| formula | symmetry | case | method | result |
|---|---|---|---|---|
| BaSr2O3 | Immm | - | PBEsol | hole eff. mass (directional harmonic avg.) 2.137 m_e |
| NiAgCu3 | R3m | - | MACE-MPA-0 (machine-learned potential) | lowest ω_opt(Γ) (< 0 if imaginary) 54.98 cm^-1 |
| LiYPdGe | F-43m | - | LDA | calculated direct band gap 1.077 eV |
| chalcopyrite CuBS2 | - | uniaxial strain ε = +4.5% along [001] | PBEsol | strain-induced change in total energy 10.20 meV per atom; σ (uniaxial, tension positive) 5.543 GPa |
| B5AlP4As2 | P3m1 | - | PET-MAD-S 1.6 (machine-learned potential) | heat of formation -0.17 eV atom⁻¹ |
| Sn3Pt2S8Se2 | P3m1 | uniaxial strain ε = -0.5% along [11-20] | r2SCAN+D3(BJ) | calculated direct band gap 1.643 eV |
| Ba2Ag2SeTeF2 | P4mm | - | r2SCAN+D3(BJ)-ATM | static εr 13.2 |
| Zn3CdSSe2Te | Pm | - | r²SCAN | electron effective mass m* 0.13 m_e |